| Formula | System | Method | Remark | Defect level E(+2/0) − Ev, (001) biaxial strain of +2% [eV] |
|---|---|---|---|---|
| 4H-SiC | hydrogen–nitrogen defect pair (H(i)–N(C)), global-minimum configuration found for each charge state | HSE | the pair may not be bound; it may have changed its form; not checked against measurements | 1.130 |